First-principles data

| Compound | Case | Method | Remark | Absolute height of the 1st of 2 peaks in the oxygen K-edge absorption spectrum [Mb] | X-ray absorption cross-section σ at the 2nd of 2 O K-edge peaks [Mb] |
|---|---|---|---|---|---|
| amorphous InGaZnO₄ with a low mass density of 5.53 g cm⁻³ | O atom (neighbours Ga at 1.87 Å (which has 4 O), Zn at 1.88 Å (4 O), Ga at 2.07 Å (5 O), Zn at 2.20 Å (4 O)), undefected host, quenched structure no. 2, broadening width 1 eV, energies corrected to reproduce the experimental peak in ZnO | r²SCAN with half a core hole | not checked against measurements; a learned potential made the glass | 1.43 | 0.72 |